Calculated properties

| compound | space group | theory | DOS effective mass md* of the conduction band [m0] | 300 K effective density of conduction-band states NC [per cm³] | energy of the next conduction band above the lowest one [eV] | hole effective mass [m0] | density-of-states mass md* for holes [m0] | effective density of states in the valence band at 300 K [per cm³] |
|---|---|---|---|---|---|---|---|---|
| cubic CuK2AsBr6 | Fm-3m | r2SCAN+rVV10 | 0.65 | 1.3e+19 | 2.53 | 0.35 | 0.96 | 2.4e+19 |